| Crystal | Space group | Functional | Phonon energy ħω below which 50% of the resistivity ρ(77 K) arises [meV] |
|---|---|---|---|
| BaPd3Zn2 | P6/mmm | r²SCAN | 11 |
| Nb7Ru | I4/mmm | r²SCAN | 19 |
| LiBaGe2 | Pnma | r²SCAN | 12 |
| CaAg2 | Imma | r²SCAN | 7.0 |
| Y2AsS | R-3m | r²SCAN | 16 |
| Ni2AlSi | P63/mmc | r²SCAN | 21 |
| NiGaSn | F-43m | r²SCAN | 15 |
| SrAuAl | P213 | PBEsol + spin-orbit coupling | 6.8 |
| BaCuAl2 | Cmcm | r²SCAN | 10 |
| RhHf2N2 | I4/mmm | r²SCAN | 14 |
| SmCuPb | P63mc | r²SCAN | 11 |
| Al5Si | Cmmm | r²SCAN | 18 |
| HfPdGa | P-62c | r²SCAN | 6.2 |
| Sc3TlB | Pm-3m | r²SCAN | 14 |
| Ti2Ta2In | I4/mmm | PBEsol + spin-orbit coupling | 13 |
| Cu3Au-type Pt3In | - | r²SCAN | 9.9 |
| YNi2Cu3 | P6/mmm | r²SCAN | 15 |
| SrPdIn2 | Cmcm | r²SCAN | 9.2 |
| tantalum digermanide | P6222 | PBEsol + spin-orbit coupling | 14 |
| Cu3SbSe4 | I-42m | r²SCAN | 8.5 |
| IrTe2 | C2/m | r²SCAN | 12 |
| Zr6AuIn | Pm-3 | PBEsol + spin-orbit coupling | 15 |
| ordered ScSe0.25S0.75 | P63/mmc | r²SCAN | 18 |
| antiperovskite La3InN | - | r²SCAN | 11 |